Simulation summary

- Al(CH₃)₂Cl on Al-terminated theta-phase CuAl₂(001) with a preadsorbed chlorine density of 8.2 × 10¹⁴ atoms/cm², slab cell with a surface area of 1.46 nm²: RPBE//rev-vdW-DF2 (remark: the same calculation in rev-vdW-DF2 missed its lab check on clean surfaces; the surface itself rearranges) adsorption energy (negative if bound) 0.29 eV
- (benzene)(1,3-cyclohexadiene)ruthenium adsorbed on Si(100)-(2×1), with one H on each dimer atom, molecularly adsorbed at 0.85 per nm²: HSE06-D3//r²SCAN+rVV10 (remark: not checked against measurements) adsorption energy (negative if bound) -0.71 eV
- SF₄ on an a-SiO₂ surface with an OH density of 4.1 nm⁻², molecularly adsorbed at 0.69 per nm²: r²SCAN+rVV10 (remark: this method missed its lab check; one small patch, and a learned potential made the glass; the surface is metastable, as it has a lower form) adsorption energy (negative if bound) -0.64 eV
- c-CH₂CH₂CH₂CH₂CHCH/Mo(111): r²SCAN+rVV10//rev-vdW-DF2 (remark: the same calculation in rev-vdW-DF2 missed its lab check) adsorption energy (negative if bound) -1.91 eV, formation energy (against CH4(g) and H2(g)) 4.00 eV
- Ta(OMe)5 adsorbed on hydroxylated α-Al2O3(0001), with 15.3 bridging OH per nm², molecularly adsorbed at 0.73 per nm²: HSE06-D3//r²SCAN+rVV10 (remark: not checked against measurements; counts from the monomer, though the vapour can be largely dimers) adsorption energy (negative if bound) -1.90 eV
- CH₂ on hydroxylated anatase TiO₂(001) with 4.7 terminal OH per nm², molecularly adsorbed at 0.78 per nm²: HSE06-D3//r²SCAN+rVV10 (remark: not checked against measurements; the real surface's reconstruction is left out; at best metastable, as a reacted form is lower in r2SCAN+rVV10) adsorption energy (negative if bound) -2.61 eV
- MoOCl₄ adsorbed at the bare (110) facet of NiAl, molecularly adsorbed at 1.08 per nm²: rev-vdW-DF2 (remark: the same calculation in r2SCAN+rVV10 missed its lab check; at best metastable, as a reacted form is lower in r2SCAN+rVV10) adsorption energy (negative if bound) -2.88 eV
- adsorbed CH₄ on fluorinated monoclinic-phase HfO₂(001) with a bridging F density of 7.6 nm⁻², molecularly adsorbed at 0.95 per nm²: r²SCAN+rVV10 (remark: not checked against measurements; one of several forms of this termination; the surface is metastable, as it has a lower form) adsorption energy (negative if bound) -0.29 eV
- AlCl3 adsorbed on Ge(111), with one H on each top Ge atom, coverage 0.80 per nm², intact: HSE06-D3//r²SCAN+rVV10 (remark: not checked against measurements; counts from the monomer, though the vapour can be largely dimers) adsorption energy (negative if bound) -0.92 eV
- O3 adsorbed on β-Si3N4(0001) with 6.0 OH and 6.0 NH per nm², coverage 0.67 per nm², intact: rev-vdW-DF2//r²SCAN+rVV10 (remark: not checked against measurements; the gap nearly closes, so it's sensitive to the cell and method; the surface is metastable, as it has a lower form) adsorption energy (negative if bound) -0.29 eV
- benzene adsorbed on bare Ir(111), coverage 0.98 per nm², intact: vdW-DF2 (remark: the same calculation in r2SCAN+rVV10 missed its lab check) adsorption energy (negative if bound) -0.26 eV
- CH3NH2 adsorbed on Ni/Si-terminated NiSi(111): optB88-vdW//rev-vdW-DF2 (remark: the same calculation in rev-vdW-DF2 missed its lab check) adsorption energy (negative if bound) -1.45 eV, formation energy (against CH4(g), NH3(g) and H2(g)) -0.42 eV
- CH3 adsorbed on Hf/N-terminated HfN(100): rev-vdW-DF2 (remark: this method missed its lab check; the program warned about an electronic state) adsorption energy (negative if bound) -2.48 eV, formation energy (against CH4(g) and H2(g)) -0.02 eV
- CF₄ adsorbate on a clean amorphous InGaZnO₄ substrate, molecularly adsorbed at 0.86 per nm²: HSE06-D3//r²SCAN+rVV10 (remark: not checked against measurements; one small patch, and a learned potential made the glass) adsorption energy (negative if bound) -0.31 eV
- NO/Rh(211): RPBE//rev-vdW-DF2 (remark: the same calculation in rev-vdW-DF2 missed its lab check) adsorption energy (negative if bound) -2.38 eV, formation energy (against NH3(g), H2O(g) and H2(g)) 1.72 eV
- HfCl₄ on AlN(0001) with 75% of top Al sites capped by NH₂ and 25% by NH₃, molecularly adsorbed at 1.00 per nm²: HSE06-D3//r²SCAN+rVV10 (remark: not checked against measurements; the slab has an unscreened polarization field) adsorption energy (negative if bound) -1.94 eV
- MoCl₅ adsorbed on Ru(0001)-(2×2)-O with 0.25 ML O in hcp hollows, molecularly adsorbed at 0.99 per nm²: rev-vdW-DF2 (remark: not checked against measurements; at best metastable, as a reacted form is lower in r2SCAN+rVV10) adsorption energy (negative if bound) -3.67 eV
- AlMe3 adsorbed on Si0.5Ge0.5(100)-(2×1), with one Cl on each dimer atom, molecularly adsorbed at 0.82 per nm²: RPA+rSE@PBEsol//r²SCAN+rVV10 (remark: not checked against measurements; one random arrangement of the alloy; counts from the monomer, though the vapour can be largely dimers; at best metastable, as a reacted form is lower in r2SCAN+rVV10) adsorption energy (negative if bound) -0.44 eV